Computed values

Crystal	Symmetry	Theory	Computed absorption threshold measured from the band-gap energy [eV]	Lowest photon energy with direct absorption coefficient α_dir ≥ 10 μm⁻¹ [eV]	α_direct at λ = 589 nm [per μm]	Ideal solar cell efficiency for a 0.5 μm thick absorber with direct absorption only [%]
Y3Ag3ZrTe8	R-3m	r2SCAN+rVV10 shifted to the HSE06 gap	0.39	1.95	25	21.8